Computed values

formula	space group	system	method	remark	result
monoclinic Mg2GaAl3O8	C2/m	Zn replacing Mg, 1 of 4 replaced	GGA-PBE	-	substitutional energy 3.1 eV
α-PbO2	Pbcn	neutral O interstitial, 24-atom cell, Pb-rich	SevenNet-l3i5 (machine-learned potential)	-	formation energy E_f 2.7 eV
tetragonal FeCu	P4/mmm	(110) slab, d_slab = 7.0 Å	MACE-MPA-0 (machine-learned potential)	-	specific surface energy 1.7 J m⁻²
monoclinic ordered Ge0.5Si0.5O2	P21	(001) slab, d_slab = 14.1 Å	PBE+D3(BJ)	-	valence band maximum below the vacuum level 8.0 eV
rhombohedral Mg8Te3SSe4	R-3m	-	PET-OMAD-S (machine-learned potential)	-	shear modulus (VRH average) 37.00 GPa; polycrystalline Young's modulus (Hill) 91.72 GPa; elastic modulus C11 106.5 GPa; elastic modulus C12 33.47 GPa; elastic modulus C13 35.83 GPa; elastic modulus C33 104.9 GPa
trigonal ordered Sn0.2Si0.8C	P3m1	-	GGA-PBEsol	-	calculated width of the largest electronic gap close to E_F 0.875 eV; calculated HOMO-LUMO gap 0.875 eV
CsTl3Pb4Br12	Pm	-	revPBE	doubtful: it includes the strain energy of another functional's geometry	excess enthalpy over a mechanical mixture of Pnma CsPbBr3 and Pnma TlPbBr3 -3.251 meV per atom
monoclinic Hf2Ti4C3N3	Cm	Fe replacing Ti (site 1 of 4), 12.5% Fe doping	r2SCAN meta-GGA	-	N(E) within ~0.4 eV of E_F 0.279 states/eV per atom